Calculated properties

We ran DFT (LDA) on 2D SnSiS2 (SnS prototype), top Si+S, bottom Sn+S (nonpolar reference, at the polar phase's lattice) (remark: not checked against measurements; the gap closes away from the polar form, so it's sensitive to the k-mesh) and found that its E − E_polar is 336.80 meV per 4-atom cell.

We ran r2SCAN ΔSCF on a Ga atom (with a share of the trapped electrons; neighbours O at 1.90, 1.92 and 1.94 Å; nearest metal In at 2.65 Å; 1.74 Å from the defect) at an O vacancy with one H 3.2 Å away (charge -1; as H on metal; the missing O was bonded to 1 In and 2 Ga; the metals nearest to the vacant site are In at 1.7 Å, Ga at 1.7 Å, Ga at 2.2 Å, Ga at 2.6 Å and Ga at 3.5 Å) in amorphous In-Ga-O with In:Ga = 1:1 (remark: not checked against measurements; a learned potential made the glass; metals trap two of the electrons, and in HSE06 such forms are almost never as stable as charge +1; includes a lasting rearrangement of the glass; without the cell's charged background, about 0.2 eV higher per unit of positive charge) and found that its Ga 2p chemical shift in binding energy, referenced to the average of all Ga sites in the defect-free film is -0.53 eV.

When the gas-phase reaction Cu(guan) → Cu + guan (guan: N,N'-diisopropyl-2-dimethylamidoguanidinato) is calculated with CCSD(T)//PBE0-D3(BJ) (remark: not checked against measurements; the program warned about an electronic state), the BDE_298 is 289.9 kJ/mol.

When Al(CH3)2* ⟶ Al(CH3)* + CH3* on Al/Rh-terminated RhAl(110) with an C areal density of 8.9 atoms per nm² (simulation cell of 1.01 nm² in the surface plane) is calculated with rev-vdW-DF2 (remark: this method puts whole depositions too far uphill; the surface itself rearranges; the layer rearranges into a lower form than its reference; the layer has a lower arrangement that the search missed; may include a further rebuilding of the surface; the layer is metastable), the ΔrE for separately adsorbed species is -0.47 eV.

We ran HSE06 on r2SCAN geometries on an In atom (bonded to 6 O at 2.11 to 2.47 Å) in amorphous In-Ga-O with In:Ga = 1:2 (melt-quench model no. 5, without defects) (remark: such values missed their lab check, which had only other elements; a learned potential made the glass) and found that its QCC C_Q for In-115 is 295 MHz.

When an Au–In defect pair (Au_{Si}–In_{Si}) in diamond cubic Si (charge +1, spin 1/2, about Cs symmetry, nucleus: Au with 3 Si at 2.40 to 2.43 Å and 1 In at 2.73 Å, part of the defect, 2.4 Å from the atom with the most spin) is calculated with DD-PBE0 on HSE06 geometries, the local spin population from Voronoi analysis is 0.124 electrons.

We ran DFT (r2SCAN) on P substituting for Al at the coincidence interface of Al-terminated θ-CuAl2(001) with Ti(0001) (Γ = 1/1.08 atoms/nm², 3:15 interface supercell, twisted by 15°, Ti lattice strained 0.1% and -3.6%) (remark: not checked against measurements; an idealized interface, with no sites tried inside the Ti; the partner has distorted; may depend strongly on the coverage; the host has moments that may be an artifact; the interface was relaxed in a higher electronic state; the conductor would break within itself first; the fracture surfaces are metastable) and found that its EFS^seg, bulk CuAl2 substitutional site to CuAl2 fracture surface (negative if bound) is -0.66 eV.

We ran r2SCAN + transition-state theory with a kT/h prefactor on vacant O site near the boundary between non-crystalline HfO2 and non-crystalline SiO2 (1.3 Å into the amorphous HfO2 from interface 2, total charge +1, reaction: H in the O vacancy → the vacancy + H on a nearby anion) (remark: one path at one site in one model; not checked against measurements) and found that its log10(k_forward [s⁻¹]), ZPE included, at 125 °C is -23.9 and its log10(k_forward [s⁻¹]), ZPE included, at 400 °C is -8.6.

We ran DFT (r2SCAN) on an H atom (of a hydroxyl; nearest O at 0.968 and 2.43 Å; its O has Ga at 1.94 Å (which has 5 O), In at 2.36 Å (6 O)) at interstitial H (charge -1; as a hydroxyl; nearest metals Ga at 2.4 Å, Ga at 2.7 Å, In at 2.8 Å, In at 3.0 Å and Ga at 3.1 Å) in In-Ga-Zn oxide (amorphous, 1:4:1 metal atomic ratio) (remark: such values missed their lab check, which had only other elements; a learned potential made the glass; metals trap two of the electrons, and in HSE06 such forms are almost never as stable as charge +1) and found that its C_Q (e²qQ/h) of ²H is 0.294 MHz and its ηQ is 0.07.

When SiH2I2 adsorbed at the bare (10-10) facet of GaN (coverage 1.01 per nm², reacted: split into SiH2I (on Ga and N) and I (on Ga), 1 I-Si bond opened) is calculated with RPBE-D3//r2SCAN+rVV10 (remark: not checked against measurements; other products may be lower), the reactive adsorption energy from the gas (negative if exothermic) is -3.27 eV.

When an In atom (bonded to 6 O; 2.60 Å from the defect) at interstitial H (charge -1; as a hydroxyl; nearest metals Ga at 2.6 Å, Ga at 2.6 Å, In at 2.6 Å, Ga at 2.6 Å and In at 2.7 Å) in amorphous In-Ga-Zn oxide (In:Ga:Zn = 3:2:1) is calculated with DFT (r2SCAN) (remark: such values missed their lab check, which had only other elements; a learned potential made the glass; it may ionize in a larger cell; metals trap two of the electrons, and in HSE06 such forms are almost never as stable as charge +1; the sign means little, as η is near 1), the QCC C_Q for In-115 is 229 MHz and the ηQ is 0.95.

When TiN(100) slab, initially bare, with S surface coverage of 1.4 atoms per square nanometre (lateral cell area of 0.71 nm²) is calculated with r2SCAN+rVV10 (remark: a rebuilt layer, which a real surface needn't reach), the work function is 4.66 eV and the work function change relative to the unmodified surface is 1.86 eV.